Calculations on an O atom (neighbours Ga at 1.84 Å (which has 4 O), Ga at 1.92 Å (4 O), Zn at 2.02 Å (4 O); 2.56 Å from the defect) at interstitial H (charge 0; as H on metal; nearest metals Zn at 1.7 Å, Ga at 2.5 Å, Ga at 2.8 Å, Ga at 2.9 Å and In at 2.9 Å) in amorphous InGaZnO_x (In/Ga/Zn molar ratio 1/2/1) with HSE06 on r2SCAN geometries (remark: a learned potential made the glass; this form is never the stable one in HSE06) yield an isotropic ¹⁷O hyperfine constant a_iso of -24.5 MHz, a principal ¹⁷O hyperfine coupling constant of smallest magnitude of -14.2 MHz, an intermediate-magnitude principal value of the ¹⁷O hyperfine tensor of -14.4 MHz and an oxygen-17 principal hyperfine parameter A of largest magnitude of -44.8 MHz.
Calculations on the gas-phase ion-pair formation e⁻ + As(OH)2 → As(OH)⁺ + OH⁻ + e⁻ with B2GP-PLYP-D3(BJ)//ωB97X-D3(BJ) (remark: not checked against measurements) yield a thermochemical onset at 0 K of 10.13 eV.
With HSE06, we obtain for interstitial carbon in zinc blende Ge0.5Si0.5 (F-43m) a nearest-neighbour C–Si distance, charge state +1 of 1.82 Å, a nearest-neighbour C–Si distance, charge state 0 of 1.77 Å and a nearest-neighbour C–Si distance, charge state -1 of 1.77 Å.
Calculations on an O atom (bonded to 2 In, 1 Ga and 1 Zn; 3.72 Å from the defect) at interstitial H (charge -1; as a hydroxyl; nearest metals Zn at 2.4 Å, In at 2.6 Å, Zn at 2.6 Å, In at 2.7 Å and Zn at 2.9 Å) in amorphous InGaZnO_x (In/Ga/Zn molar ratio 5/1/3) with HSE06 on r2SCAN geometries (remark: such values missed their lab check; a learned potential made the glass; it may ionize in a larger cell; metals trap two of the electrons, and in HSE06 such forms are almost never as stable as charge +1; includes a lasting rearrangement of the glass) yield a NQCC C_Q for ¹⁷O of -2.65 MHz.
Calculations on the aqueous-phase reaction in which HO2⁻ oxidizes the Ge-Ge bond of the germanium model cluster GeH(GeH3)(OH)-GeH3 (+3 explicit H2O, 1 M etchant, 1-step oxidation) with ωB97M-V/SMD//B3LYP-D4 (remark: this method missed its lab check) yield a reactant-complex free energy at 25 °C, referenced to the free reactants of 15.4 kJ/mol, a Gibbs energy of the transition state relative to the separated reactants (2 Ge-O bonds form, Ge-Ge breaks, O-O breaks and H transfer, 25 °C) of 82.4 kJ/mol and a G(product complex) − G(separated reactants) at 25 °C of -348.3 kJ/mol.
With PBEsol, we obtain for the band of the antisymmetric stretch of H bonded to two Si (one mode per cell) at the reacting site after the step SiH3* → SiH* + H2(g) (at two bonded surface atoms (Si-SiH3 and Si-H)) on otherwise H-terminated Si(110) (1.3 nm² per periodic cell) (remark: the product may have lower forms) a harm. freq. of 1555 cm^-1.
Calculations on the ionization of aqueous C2H2O4 to C2HO4⁻ and H⁺ (ligand, in any protonation state: oxalate) with PBE0-D3(BJ)/SMD//B3LYP-D4 with 12 explicit outer waters (remark: the method's mean absolute error on like measurements is 1.6 log units) yield an acid dissociation constant (pKa) at 25 °C of -0.3.
With HSE06 (partly with r2SCAN force constants) + T-matrix and Boltzmann transport, we obtain for a carbon dopant on an aluminum site in zinc blende AlAs (charge-neutral paramagnetic centers with 1 unpaired electron, N_def = 1×10^20 cm^-3) (remark: the same calculation in r2SCAN missed its lab check; leaves out scattering by the defect's spin or reorientation; the change in the bonds probably reaches beyond the atoms calculated; from a small supercell, whose images affect the defect strongly) a mode-averaged phonon-defect scattering rate at 0.5 THz with only the interatomic force constants (IFCs) perturbed of 0.013 ns⁻¹, a mode-averaged phonon-defect scattering rate at 1 THz with only the interatomic force constants (IFCs) perturbed of 0.22 ns⁻¹, a mode-averaged phonon-defect scattering rate at 1.5 THz with only the interatomic force constants (IFCs) perturbed of 1.3 ns⁻¹, a mode-averaged phonon-defect scattering rate at 2 THz with only the interatomic force constants (IFCs) perturbed of 5.9 ns⁻¹, a mode-averaged phonon-defect scattering rate at 3 THz with only the interatomic force constants (IFCs) perturbed of 36 ns⁻¹ and a mode-averaged phonon-defect scattering rate at 4 THz with only the interatomic force constants (IFCs) perturbed of 28 ns⁻¹.
With rev-vdW-DF2, we obtain for the reaction MoCp(CO)2(NO)* → MoCp(CO)2* + NO* on Mo(110) precovered with 11.4 H per nm² (slab cell with a surface area of 1.75 nm²) (remark: this method missed its lab check on clean surfaces' barriers; an adsorbed state may be short-lived; only an estimate, as no saddle converged) an E_TS − E_IS, with the adsorbed reactant as initial state of 0.65 eV.
Calculations on the reaction N(CH3)3* → CH3N(CH2)CH3* + H* on Pt(111) with rev-vdW-DF2 yield a C-H bond length in the transition state (breaking bond) of 1.79 Å, an absolute value of the transition-state imaginary frequency, frozen slab of 631 cm^-1, a net QTAIM charge on the adsorbate in the transition state of 0.57 e and a zero-point vibrational energy correction to the forward reaction barrier of -0.20 eV.
With r2SCAN, we obtain for interstitial nitrogen in monoclinic Ga2O3 (net magnetization 1 μB (q = 0), 0 μB (q = -1), metastable geometry for q = 0) a generalized coordinate change ΔQ, charge states 0/-1 of 2.53 amu^½ Å and a largest shift in atomic position between the relaxed 0 and -1 charge states of 0.21 Å.
Calculations on polar orthorhombic (space group No. 29) HfO2 co-substituted with La (6.25% of cation sites) and Sc (6.25% of cation sites) plus compensating O-site vacancies (3.12% of O sites) (zero external stress, one special quasi-random Hf28La2Sc2O62 cell, domain-wall-free switching with interchange of the spacer and polar layers) with r2SCAN+rVV10 (remark: not checked against measurements) yield a polarization reversal barrier of 63.0 meV per formula unit, an energy difference between the reversed and initial states at fixed dopant positions of 22.9 meV per formula unit and a ½ΔP on switching, c-axis component of 44.1 μC cm⁻².